DFT results

Q: What does r2SCAN give for YHf<sub>2</sub>Ru<sub>3</sub> (space group #123)?
A: The net moment is 0.00 μB/atom.

Task: estimate the r2SCAN result for Y3Te4 (space group Cmmm).
Answer: net moment 0.00 μB/atom

Q: What does PBEsol give for half-Heusler MgCuSn?
A: The net moment is 0.00 μB/atom.

Q: What does r2SCAN give for SnAs (space group #221)?
A: The net moment is 0.00 μB/atom.

Task: estimate the r2SCAN+rVV10 result for K2ZnTe2 (space group Ibam).
Answer: net moment 0.00 μB/atom

Q: What does r2SCAN give for Zr2FeGe2 (space group C2/m)?
A: The net moment is 0.00 μB/atom.

Task: estimate the r2SCAN result for Hg<sub>12</sub>Ga (space group #204).
Answer: net moment 0.00 μB/atom

Q: What does r2SCAN give for RbBa<sub>2</sub>Bi<sub>2</sub>O<sub>7</sub> (space group #107)?
A: The net moment is 0.00 μB/atom.

Q: What does r2SCAN give for hexagonal BaTiO3 (space group P63/mmc)?
A: The net moment is 0.00 μB/atom.

Task: estimate the r2SCAN+rVV10 result for HgSn<sub>3</sub>SbP (space group #11).
Answer: net moment 0.00 μB/atom

Task: estimate the r2SCAN+rVV10 result for PaTaO5 (space group C2/c).
Answer: net moment 0.00 μB/atom

Task: estimate the r2SCAN result for rutile TaO<sub>2</sub> (space group #136).
Answer: net moment 0.00 μB/atom

Task: estimate the HSE06 result for LuYO<sub>2</sub>(O<sub>2</sub>) (space group #156).
Answer: net moment 0.00 μB/atom

Task: estimate the r2SCAN result for Zn<sub>2</sub>Sn<sub>2</sub>As<sub>3</sub>N (space group #5).
Answer: net moment 0.00 μB/atom

Task: estimate the r2SCAN result for Ga<sub>2</sub>TiO<sub>5</sub> (space group #63).
Answer: net moment 0.00 μB/atom

Q: What does r2SCAN give for Li4V2F9 (space group P-3c1) (remark: the magnetic order is undecided)?
A: The net moment is 0.33 μB/atom.